{"formula": "amorphous InGaZnO4 generated with a cooling rate of 3 K/ps", "case": "Ga atom (bonded to 4 O at 1.83 to 1.88 Å) (the lower in coupling of 2 such), quenched structure 8, no defects", "xc": "r2SCAN with semicore states", "remark": "such values missed their lab check; a learned potential made the glass", "⁷¹Ga NMR quadrupolar coupling parameter C_Q [MHz]": -17.3}